[r2SCAN+rVV10] Ca-doped tetragonal (P42/nmc) ZrO₂ with Ca on 6.25% of cation sites and compensating vacancies on 3.12% of O sites, Zr₃₀Ca₂O₆₂ SQS supercell, one configuration, matched to the polar phase's (111) plane at -2% biaxial strain, own lowest-energy orientation (remark: this method missed its lab check; the tetragonal cell is distorted, and is tetragonal only on average): energy relative to the antipolar Pbca film = -29.1 meV per formula unit